RhSbS₃ (space group P2₁/m, monoclinic), ultrathin sheet, 1-layer-thick film
functional: mTASK
ionization potential: 4.92 eV

BaCaAsF, (101)-oriented slab, ~8 Å thick, indexed on the ordered crystal's axes
functional: DFT (LDA)
ionization potential: 3.65 eV